DFT results

## Au4CdK2S4 (space group Ibam, #72), absolute temperature 300 K
r²SCAN results
median mean free path of heat-carrying phonons: 11 nm
median speed of heat-carrying phonons: 0.97 km s⁻¹
median relaxation time τ of the heat carriers: 9.7 ps